Formula & Space group & Functional & Result \\
\hline
LiMg$_{3}$BiTe$_{2}$ & Pmn2$_{1}$ & r2SCAN+rVV10 & formation energy -0.79 eV per atom \\
MgBeZrSiN$_{4}$ & Pc & r2SCAN & magnetic moment 0.00 μB per atom \\